* M'-type YTaO4: DFT-PBEsol average distance between Y and its 7 nearest neighbours 2.334 Å